Simulation summary

1. beta-CrPO4 (space group Cmcm): GW (G0W0@r²SCAN) calculated band-gap energy 4.19 eV
2. monoclinic CaEu2Cu2O6 (space group #15): DFT-HSE06 calculated band-gap energy 1.78 eV